Simulation summary

orthorhombic ordered Al0.75Ga0.25Sb0.5As0.5 (Fmm2) / DFT (PBE) / volume 26.8 Å³ per atom
In5ScN6 (P31m), on the lattice of In5AlN6 / DFT (PBEsol) / elastic constant C33 237.3 GPa / elastic constant C44 42.91 GPa / Poisson's ratio (Hill average) 0.377 / longitudinal speed of sound in a polycrystal 5.900 km/s / transverse speed of sound in a polycrystal 2.624 km/s / elastic Debye temperature 361.5 K